Calculated properties

According to r2SCAN meta-GGA, a neutral vacancy on the O sublattice in CuRu₂O₆ (copper ruthenium oxide) (space group P321, #150) (O-rich conditions) has a defect formation enthalpy ΔHf of 2.46 eV.
According to r2SCAN meta-GGA, a neutral vacancy on the Zn sublattice in intermetallic MnPt₆Zn₅ (space group Cmmm, #65) (Zn-rich conditions) has a defect formation enthalpy ΔHf of 1.81 eV.
At the r2SCAN+rVV10 level, a neutral vacancy on the Cu sublattice in stannite-type Cu₂HgSnSe₄ (Cu-rich conditions) shows a defect formation enthalpy ΔHf of 0.41 eV.
According to r2SCAN meta-GGA, a neutral vacancy on the Ga sublattice in ZnGa₂GeN₄ (space group I4̄2m, #121) (Ga-rich conditions) has a defect formation enthalpy ΔHf of 7.39 eV.
At the r2SCAN meta-GGA level, a neutral Se vacancy in Sr2SnSe4 (space group Ama2) (Se-rich) shows a defect formation enthalpy ΔHf of 1.64 eV.
According to r2SCAN meta-GGA, a neutral O vacancy in BiTiRuO6 (space group P312) (O-rich) has a defect formation enthalpy ΔHf of 3.01 eV.
At the r2SCAN meta-GGA level, a neutral vacancy on the Pt sublattice in C1b MnPtSn (Pt-rich conditions) shows a defect formation enthalpy ΔHf of 2.51 eV.
At the r2SCAN meta-GGA level, a neutral vacancy on the Ca sublattice in Ca₂Au₆Ge₃ (calcium gold germanide) (space group P6̄2m, #189) (Ca-rich conditions) shows a defect formation enthalpy ΔHf of 3.23 eV.
At the r2SCAN meta-GGA level, a neutral vacancy on the Fe sublattice in L12 FePd₃ (Fe-rich conditions) shows a defect formation enthalpy ΔHf of 1.60 eV.
According to r2SCAN meta-GGA, a neutral vacancy on the Al sublattice in intermetallic Sc₃Ag₄Al₄ (space group Immm, #71) (Al-rich conditions) has a defect formation enthalpy ΔHf of 1.84 eV.
At the r2SCAN meta-GGA level, a neutral vacancy on the Ag sublattice in intermetallic Ba₄MgAg₃ (space group Pmm2, #25) (Ag-rich conditions) shows a defect formation enthalpy ΔHf of 0.60 eV.
According to r2SCAN meta-GGA, a neutral Pt vacancy in TbPt2Al (space group Pnma) (Pt-rich) has a defect formation enthalpy ΔHf of 2.42 eV.